compound & symmetry & system & functional & result \\
\hline
tetragonal distrontium rhodate & I4/mmm & - & DFT-r2SCAN & elongation of the equilibrium morphology 1; ECS flatness 1.215; Wulff area fraction of the main facet family 39 %; area-averaged γ of the equilibrium crystal shape (ECS) 0.95 J/m2; formation energy of a 5 nm nanoparticle -2.094 eV atom⁻¹ \\
monoclinic Ag7 Cu1 O28 P8 & C2 & - & DFT-r2SCAN & theoretical density 4.61 g cm⁻³; ΔE vs. competing phases 11 meV atom⁻¹; cohesive energy 4.56 eV atom⁻¹ \\
rhombohedral perovskite lanthanum chromite & - & - & r2SCAN+U & magnetic moment per atom 0.00 μ_B/atom \\
LuTiO3 & Pnma & - & r2SCAN+U & shear modulus 75 GPa; elastic modulus 199 GPa \\
TiNi2Rh & P4/mmm & - & DFT-r2SCAN & B$_0$ 220 GPa \\
monoclinic O9 V3 Zr1 & Cc & - & r2SCAN+U & V/N 13.8 Å^3/atom \\
tetragonal As1 Cu3 Se4 & I$\bar{4}$2m & (102) surface & RPBE & DFT-RPBE adsorption energy E$_{ads}$ of H -0.15 eV; RPBE adsorption energy of OOH 4.083 eV; RPBE adsorption energy of H relative to that of OOH -4.24 eV \\
tetragonal Cd1 Ge2 P4 Zn1 & I$\bar{4}$ & - & DFT-HSE06 & valence band complexity factor N$_v$*K* from HSE06 1.5; m$_h$* in the lightest direction (HSE06) 0.45 m₀; largest eigenvalue of the HSE06 hole effective mass tensor 0.52 m₀; minimum same-k energy spacing between the topmost valence band and the next near the valence band maximum in HSE06 0.00 eV; assured N$_v$*K* for holes (HSE06) 1.5; assured DOS mass m$_d$* for holes from HSE06 0.63 m₀ \\